Computed values

When As2S9 [R32] is calculated with r2SCAN+rVV10, the minimum energy separation to the next conduction band for states near the CBM is 0.28 eV, the effective electron mass mn* in the direction of lowest mass is 1.37 m0, the maximum directional electron effective mass is 1.49 m0, the absolute CBM offset between spin channels is 0.00 eV, the interband spacing to the next-higher band at the electron band edge is 0.38 eV and the minimum energy spacing between the highest and second-highest valence bands near the band edge is 0.15 eV.
We ran r2SCAN+rVV10 on TlGaF6 [R-3] (remark: or more) and found that its minimum energy separation to the next conduction band for states near the CBM is 5.00 eV and its interband spacing to the next-higher band at the electron band edge is 5.00 eV.
We ran r2SCAN+rVV10 on AsS3 [I2_13] and found that its minimum energy separation to the next conduction band for states near the CBM is 0.30 eV, its effective electron mass mn* in the direction of lowest mass is 2.06 m0, its maximum directional electron effective mass is 2.06 m0, its absolute CBM offset between spin channels is 0.00 eV, its interband spacing to the next-higher band at the electron band edge is 0.44 eV and its minimum energy spacing between the highest and second-highest valence bands near the band edge is 0.00 eV.
We ran r2SCAN+rVV10 on GaS [P4_2/m] and found that its minimum energy separation to the next conduction band for states near the CBM is 0.00 eV, its effective electron mass mn* in the direction of lowest mass is 1.20 m0, its maximum directional electron effective mass is 2.34 m0, its absolute CBM offset between spin channels is 0.00 eV, its interband spacing to the next-higher band at the electron band edge is 0.11 eV and its minimum energy spacing between the highest and second-highest valence bands near the band edge is 0.34 eV.